Calculated properties

Task: estimate the DFT-r2SCAN result for V2AgAl (P4/nmm).
Answer: E_form -0.2 eV per atom

Task: estimate the r²SCAN+U result for CuMgV2O6 (C2).
Answer: E_form -2.3 eV per atom